ZrPtGe [P6₃mc] by SevenNet-0 (machine-learned potential) -> compression modulus 125 GPa
CdGaSbTe [R3m] by PET-OMAD-S (machine-learned potential) -> compression modulus 41 GPa
MgV₂O₆ (magnesium metavanadate) [C2/m] by DFT-PBEsol (remark: doubtful: this method may have relaxed the cell to another structure than the given one) -> compression modulus 39 GPa
YTaO₄ (yttrium orthotantalate) [I4₁md] by DFT-PBEsol -> compression modulus 190 GPa